HSE06 with spin–orbit coupling gives RhSiTe in No. 14 a Seebeck coefficient α at 600 K without doping of 158 μV/K and a Seebeck coefficient α at 900 K without doping of 127 μV/K.

r²SCAN with spin–orbit coupling predicts that Bi$_2$Ag$_2$O$_2$SeS in No. 99 (remark: The undoped crystal's own electrons and holes change the coefficient by 10 μV/K or more up to 10¹⁸ per cm³ at 600 K and up to 10¹⁹ at 900 K, and the second set's often at heavier doping and lower temperature too. Those values, of which some even have their sign reversed, hang on the gap, and on giving electrons and holes the same relaxation time. r2SCAN usually makes a gap too narrow. HSE06 gives these bands a gap of 0.92 eV) has an undoped thermopower at 300 K with ∇T along a of -286 μV/K, an undoped thermopower at 600 K with ∇T along a of -183 μV/K, an undoped thermopower at 900 K with ∇T along a of -156 μV/K, a Seebeck coefficient along c at zero doping and T = 300 K of -373 μV/K, a Seebeck coefficient along c at zero doping and T = 600 K of -222 μV/K and a Seebeck coefficient along c at zero doping and T = 900 K of -146 μV/K.